compound  symmetry  system  theory  DOS within ~0.2 eV of EF [states/eV per atom]  E_strain [meV/atom]  tension-positive uniaxial stress [GPa]
hexagonal Co1 In1 Ni2 Sb1  P-6m2  uniaxial strain ∥ [1-100]: +0.75%  PBEsol  0.883  0.347  0.997